First-principles data

| Compound | Case | Functional | Remark | Result |
|---|---|---|---|---|
| amorphous HfO2 with 6.7 OH per nm² | Hf atom (in Cl2HHfO; bonded to O and 2 Cl, and to 2 O of the surface) of the adsorbed product of the step O-HfCl3* + H2O → O-HfCl2(OH)* + HCl (earlier: HfCl4 binds at O-H and loses Cl as HCl), coverage 0.84 per nm² | HSE06 ΔSCF on r2SCAN+rVV10 geometries | not checked against measurements; one small patch, and a learned potential made the glass; the product may have lower forms; less sure for a transition metal in a compound | core-level Hf 4f7/2 binding-energy shift (relative to Hf bonded to 4 Cl in gaseous HfCl4) -3.00 eV |
| hydroxylated α-cristobalite SiO2(101) (single silanols, 4.9 OH/nm²) | Hf atom (in C6H15HfN2; bonded to 2 N and C, and to 2 O of the surface) of the adsorbed product of the step O-Hf(NEtMe)3* → O-Hf(NEtMe)(NMeCHMe)* + HNEtMe (earlier: Hf(NEtMe)4 binds at O-H and loses NEtMe as HNEtMe), adsorbed at a surface density of 0.61 × 10¹⁴ per cm² | PBEsol ΔSCF on r2SCAN+rVV10 geometries | not checked against measurements; the product may have lower forms; less sure for a transition metal in a compound | core-level Hf 4f7/2 binding-energy shift (relative to Hf bonded to 4 N in gaseous Hf(NEtMe)4) 0.76 eV |
| clean (0001) surface of ruthenium | Hf atom (bonded to 4 N, and to 2 Ru of the surface) of intact adsorbed Hf(NEtMe)4, adsorbed at a surface density of 0.63 × 10¹⁴ per cm² | RPBE ΔSCF on r2SCAN+rVV10 geometries | not checked against measurements; less sure for a transition metal in a compound | core-level Hf 4f7/2 binding-energy shift (relative to Hf bonded to 4 N in gaseous Hf(NEtMe)4, after adding the adsorbate-free surface's work function) 0.03 eV |
| bare GaAs(110) | Hf atom (in C6H18HfN3; bonded to 3 N, and to 2 As of the surface) of the adsorbed product of the step Hf(NMe2)4 → Hf(NMe2)3* + NMe2*, coverage 0.74 per nm² | r2SCAN ΔSCF on r2SCAN+rVV10 geometries | not checked against measurements; the product may have lower forms; less sure, as electrons probably drifted into a level that the hole pulls down; less sure for a transition metal in a compound | core-level Hf 4f7/2 binding-energy shift (relative to Hf bonded to 4 N in gaseous Hf(NMe2)4) 0.67 eV; final-state (screening) part of the Hf 4f7/2 shift (relative to Hf bonded to 4 N in gaseous Hf(NMe2)4) -1.78 eV |